Simulation summary

Formula  Space group  Case  Theory  Remark  Result
Hf6PdIn2  P-62m  neutral point defect Hf_{In}, calculated in a cell of 27 atoms  r2SCAN  -  average nearest-neighbor outward relaxation at the defect site -0.013 Å; maximum atomic displacement in the host lattice 0.056 Å
Ba2ScPd4Sn3  P-4m2  neutral point defect Pd_{Sn} (5-fold site), calculated in a cell of 30 atoms  r2SCAN  -  average nearest-neighbor outward relaxation at the defect site -0.087 Å; maximum atomic displacement in the host lattice 0.290 Å
Ti2CuAl  Pmmm  neutral point defect V_{Cu}, calculated in a cell of 32 atoms  r2SCAN  -  average nearest-neighbor outward relaxation at the defect site 0.017 Å; maximum atomic displacement in the host lattice 0.170 Å
Ni2AuIn  P4/mmm  neutral point defect V_{Ni}, calculated in a cell of 32 atoms  r2SCAN  -  average nearest-neighbor outward relaxation at the defect site -0.010 Å; maximum atomic displacement in the host lattice 0.086 Å
ScRh4Ga3  R-3m  neutral point defect V_{Sc}, calculated in a cell of 32 atoms  r2SCAN  -  average nearest-neighbor outward relaxation at the defect site -0.049 Å; maximum atomic displacement in the host lattice 0.070 Å
AuAg5In2  Pbam  neutral point defect V_{Au}, calculated in a cell of 32 atoms  r2SCAN  -  average nearest-neighbor outward relaxation at the defect site -0.044 Å; maximum atomic displacement in the host lattice 0.103 Å
ordered Hf0.5Zr0.25Ti0.25Se2  P3m1  neutral point defect V_{Se} (site 4 of 8), calculated in a cell of 36 atoms  r2SCAN+D3(BJ)  -  average nearest-neighbor outward relaxation at the defect site 0.307 Å; maximum atomic displacement in the host lattice 0.328 Å
K8Na3Tl13  R-3m  neutral point defect V_{Tl} (next to 5 K, 1 Na and 6 Tl), calculated in a cell of 24 atoms  r2SCAN  -  average nearest-neighbor outward relaxation at the defect site 0.010 Å; maximum atomic displacement in the host lattice 0.153 Å
ordered PtS0.4Se0.6Te  P3m1  neutral point defect Se_{Pt} (site 2 of 5), calculated in a cell of 60 atoms  r2SCAN+D3(BJ)  -  average nearest-neighbor outward relaxation at the defect site 0.161 Å; maximum atomic displacement in the host lattice 0.214 Å
LaYCN2O2  P3m1  neutral O vacancy (next to 1 La and 3 Y), 28-atom cell  r2SCAN  -  average nearest-neighbor outward relaxation at the defect site 0.051 Å; maximum atomic displacement in the host lattice 0.074 Å
Sc4Sb3Te  Cmmm  neutral point defect V_{Sb} (site 1 of 2), calculated in a cell of 32 atoms  r2SCAN  -  average nearest-neighbor outward relaxation at the defect site 0.029 Å; maximum atomic displacement in the host lattice 0.032 Å
ordered In0.5Ga0.5S0.125Se0.875  P1  neutral point defect V_{Ga} (site 4 of 4), calculated in a cell of 32 atoms  r2SCAN+D3(BJ)  -  average nearest-neighbor outward relaxation at the defect site -0.535 Å; maximum atomic displacement in the host lattice 1.123 Å
Pt2Al3  P-3m1  neutral Pt vacancy, 45-atom cell  r2SCAN  -  average nearest-neighbor outward relaxation at the defect site -0.013 Å; maximum atomic displacement in the host lattice 0.098 Å
In5GaP4As2  P-4m2  neutral In vacancy (next to 4 As), 24-atom cell  r2SCAN  -  average nearest-neighbor outward relaxation at the defect site -0.200 Å; maximum atomic displacement in the host lattice 0.200 Å
Zr4As3  I-43d  neutral point defect V_{Zr}, calculated in a cell of 28 atoms  r2SCAN  -  average nearest-neighbor outward relaxation at the defect site -0.028 Å; maximum atomic displacement in the host lattice 0.130 Å
Au3Ag7Sn  P3m1  neutral point defect V_{Ag} (next to 7 Ag, 2 Au and 2 Sn), calculated in a cell of 33 atoms  r2SCAN  -  average nearest-neighbor outward relaxation at the defect site -0.038 Å; maximum atomic displacement in the host lattice 0.110 Å
BaSrPtZn  R3m  neutral point defect Ba_{Sr}, calculated in a cell of 28 atoms  r2SCAN  -  average nearest-neighbor outward relaxation at the defect site 0.006 Å; maximum atomic displacement in the host lattice 0.026 Å
Na2MnSnO4  P2/m  neutral point defect V_{O} (next to 1 Mn, 3 Na and 2 Sn), calculated in a cell of 32 atoms  PBEsol  -  average nearest-neighbor outward relaxation at the defect site 0.018 Å; maximum atomic displacement in the host lattice 0.295 Å
CuH3NCl  I2_13  neutral point defect N_{Cl}, calculated in a cell of 48 atoms  r2SCAN  -  average nearest-neighbor outward relaxation at the defect site -0.146 Å; maximum atomic displacement in the host lattice 0.223 Å
Hf4CuS8  I-4m2  neutral point defect V_{S} (4-fold site), calculated in a cell of 26 atoms  r2SCAN  -  average nearest-neighbor outward relaxation at the defect site -1.889 Å; maximum atomic displacement in the host lattice 1.889 Å
ZrNbMoIr  F-43m  neutral point defect Nb_{Zr}, calculated in a cell of 32 atoms  r2SCAN  -  average nearest-neighbor outward relaxation at the defect site -0.032 Å; maximum atomic displacement in the host lattice 0.043 Å
CaCd3O4  P4/mmm  neutral point defect V_{Cd} (site 2 of 2), calculated in a cell of 32 atoms  r2SCAN  -  average nearest-neighbor outward relaxation at the defect site 0.156 Å; maximum atomic displacement in the host lattice 0.176 Å
Pt5Sn  Cmmm  neutral point defect V_{Sn}, calculated in a cell of 36 atoms  r2SCAN  -  average nearest-neighbor outward relaxation at the defect site -0.075 Å; maximum atomic displacement in the host lattice 0.128 Å
MgC5P2H16O9Cl2  P-1  neutral C vacancy (site 4 of 5), 70-atom cell  r2SCAN+D3(BJ)  doubtful: the result may have an error that comes from the set-up or the analysis  average nearest-neighbor outward relaxation at the defect site -0.744 Å
Ti8C3N2  C2/m  neutral point defect C_{N}, calculated in a cell of 26 atoms  r2SCAN  -  average nearest-neighbor outward relaxation at the defect site 0.012 Å; maximum atomic displacement in the host lattice 0.019 Å
Y3O4Cl  Cmcm  neutral point defect V_{O} (site 1 of 3), calculated in a cell of 32 atoms  r2SCAN  -  average nearest-neighbor outward relaxation at the defect site 0.050 Å; maximum atomic displacement in the host lattice 0.104 Å
SnSi6C  P3m1  neutral C-on-Si antisite (site 2 of 6), 32-atom cell  r2SCAN  -  average nearest-neighbor outward relaxation at the defect site -0.290 Å; maximum atomic displacement in the host lattice 0.334 Å
Ta2CoAl3  P63/mmc  neutral Co vacancy, 36-atom cell  r2SCAN  -  average nearest-neighbor outward relaxation at the defect site -0.047 Å; maximum atomic displacement in the host lattice 0.067 Å
Fr2PtH4  I4/mmm  neutral Pt vacancy, 28-atom cell  r2SCAN  -  average nearest-neighbor outward relaxation at the defect site -0.664 Å; maximum atomic displacement in the host lattice 0.664 Å
MgCo  Fd-3m  neutral point defect V_{Mg}, calculated in a cell of 24 atoms  r2SCAN  -  average nearest-neighbor outward relaxation at the defect site -0.021 Å; maximum atomic displacement in the host lattice 0.101 Å
Ca6ZrSe8  Fm-3m  neutral point defect V_{Se} (6-fold site), calculated in a cell of 30 atoms  r2SCAN  -  average nearest-neighbor outward relaxation at the defect site -0.011 Å; maximum atomic displacement in the host lattice 0.016 Å
Ba3PtO4  I4/mmm  neutral point defect V_{Pt}, calculated in a cell of 32 atoms  r2SCAN  -  average nearest-neighbor outward relaxation at the defect site 0.144 Å; maximum atomic displacement in the host lattice 2.258 Å